| formula | space group | functional | remark | net spin moment [μB/atom] |
|---|---|---|---|---|
| tetragonal iridium osmium oxide (Ir₂OsO₆) | P4₂/mnm | r2SCAN | - | 0.00 |
| orthorhombic In₂SiO₅ | Immm | r2SCAN | - | 0.00 |
| orthorhombic In₈GeTe₁₄ | P222₁ | r2SCAN+rVV10 | - | 0.00 |
| trigonal intermetallic SrW₃ | P3̄m1 | r2SCAN | the magnetic order is undecided | 0.00 |